| Formula | Symmetry | Case | Method | Surface energy [J/m²] |
|---|---|---|---|---|
| strontium oxide (SrO2) | Immm, #71 | (1 0 0) face, 10.5 Å film | HSE06 | 0.8 |